{"compound": "4H-SiC", "system": "palladium dopant on a silicon site, 4H, q = -2, S = 1, Si(h) site, approx. C_3v", "method": "DD-PBE0 on HSE06 geometries", "remark": "the ground state is unsure", "sum of C atomic spin populations [electrons]": 1.02, "sum of Pd atomic spin populations [electrons]": 0.73, "sum of Si atomic spin populations [electrons]": 0.24}